First-principles data

At the r2SCAN+rVV10 level, the reaction P-O + H2 → P-H + H-O of one molecule with one P-O bond in phosphosilicate glass (P/Si molar ratio 0.125, simulated as Si32P4O74) (at one 1.58 Å bond picked for a low product, with the attacked P bonded to 4 O, and the leaving O to 1 P and 1 Si at an angle of 147° to the bond, before the molecule comes) (remark: the glass is a bond-switching model) shows a net Bader charge of the phosphorus atom under attack of 3.76 e and an AIM charge on the departing oxygen atom of -1.60 e. According to r2SCAN+rVV10, the reaction P=O + HF → P(F)-OH of one molecule with one P=O bond in borophosphosilicate glass with three B and two P to 14 Si (modelled as Si28B6P4O75) (at one 1.45 Å bond picked for a low transition state, with the attacked P bonded to 4 O, and the double bond's O to 1 P, before the molecule comes) (remark: the glass is a bond-switching model) has a net Bader charge of the phosphorus atom under attack of 3.75 e and a Bader net atomic charge q(O) of the double-bond oxygen of -1.46 e.